With r2SCAN+rVV10//rev-vdW-DF2, we obtain for the reaction MoO(OH)* → MoO* + OH* on Mo(321) (remark: the same calculation in rev-vdW-DF2 missed its lab check) an activation barrier from the adsorbed reactant of 0.59 eV. With RPBE//rev-vdW-DF2, we obtain for the reaction SiF2I2* → SiF2I* + I* on Si-terminated NbSi2(10-12) (remark: the saddle is mainly another motion than the bond's breaking; the reactant is unbound in this method, so this means little) an activation barrier from the adsorbed reactant of 0.25 eV. With rev-vdW-DF2, we obtain for the reaction SiCl3CH3* → SiCl2CH3* + Cl* on Si-terminated HfSi(210) (axes b < c < a) (remark: this method missed its lab check) an activation barrier from the adsorbed reactant of 0.32 eV and an energy of the transition state relative to the gas-phase reactant of -0.39 eV. Calculations on cleavage of hydrogen from surface-bound C2H2, with CHC and H both staying adsorbed, on TaSi2(10-12) terminated by silicon with rev-vdW-DF2 (remark: this method missed its lab check) yield an activation barrier from the adsorbed reactant of 0.88 eV and an energy of the transition state relative to the gas-phase reactant of -1.75 eV.